| compound | space group | system | method | density of states N(E) averaged over approximately E$_{F}$ ± 0.2 eV [states/eV per atom] | Fermi-surface average of v$_{F}$ [10⁵ m/s] | directionally averaged bare plasma frequency [eV] | ρ$_{0λ}$ averaged over transport directions [10⁻¹⁶ Ω m²] |
|---|---|---|---|---|---|---|---|
| LaYCu2 | Amm2 | on the lattice of LaYPd2 | GGA-PBEsol | 0.923 | 2.550 | 3.135 | 17.43 |